{"formula": "monoclinic HfO2", "case": "point defect Br_O, charge -1, on the O site with 3 Hf at 2.04 to 2.14 Å, atom: Br with 4 Hf at 2.49 to 3.09 Å and 10 O at 2.60 to 3.20 Å, part of the defect", "xc": "r2SCAN ΔSCF", "remark": "such values missed their lab check, which had only other elements", "core-level Br 3d binding-energy shift (relative to Br on O's site at charge +1) [eV]": -0.61, "initial-state part of the Br 3d shift (relative to Br on O's site at charge +1) [eV]": -0.50, "final-state (screening) part of the Br 3d shift (relative to Br on O's site at charge +1) [eV]": -0.11}